Calculated properties

[r2SCAN+rVV10] bare Mo(110), N atom (bonded to 2 C and Hf, and to Mo of the surface; one of 3 alike) of intact adsorbed Hf(NMe2)4, coverage 0.89 per nm²: N-C bond length (min) = 1.46 Å, max. N-C bond distance = 1.47 Å, bonded N–Hf distance = 2.15 Å, distance from adsorbate N to the bonded surface Mo atom = 2.32 Å, height relative to the topmost heavy atom of the surface before adsorption = 2.5 Å
[r2SCAN] an O vacancy with added N near the interface of amorphous SiO2 on amorphous InGaZnO4, 3.3 Å into the amorphous InGaZnO4 from interface 1 (remark: one site in one model; the glass itself may hold the carrier; includes a wider rearrangement of the stack; its depth differs with its charge; the same calculation in HSE06 missed its lab check): (+1/-1) charge transition level above the VBM of amorphous InGaZnO4 = 1.22 eV
[HSE06-D3(BJ)//r2SCAN+rVV10] clean Si(001)-2×1, reaction SiH3CH3(g) → SiH2CH3* + H* (dissociative adsorption; SiH2CH3 goes to the Ge atom and H to the Si atom) at neighbouring atoms of two dimers in one row (bare Si and bare Ge), 2.36 nm² cell (remark: not checked against measurements): adsorption energy before reaction (negative if bound) = -0.67 eV
[r2SCAN with semicore states] a-In-Zn-O (cation ratio In:Zn = 1:2), O atom (bonded to 1 In and 3 Zn at 1.99 to 2.20 Å), pristine structure from quench run 2 (remark: such values missed their lab check; a learned potential made the glass): ¹⁷O quadrupole coupling constant (C_Q) = -3.31 MHz